Computed values

VMnS<sub>4</sub> in P2/m; r2SCAN+rVV10; exfoliation energy 22.2 meV/Å²; exfoliation energy 71 meV/atom; exfoliation energy from a better stacking 22.9 meV/Å²; layer states at Fermi level 0.20 per eV per atom; layer band overlap 0.69 eV
TiBr<sub>2</sub>(10-11) surface in P-3m1, top layer Br, then Ti; r2SCAN+U+rVV10; moment within spheres of topmost atoms (Ti) 1.60 μB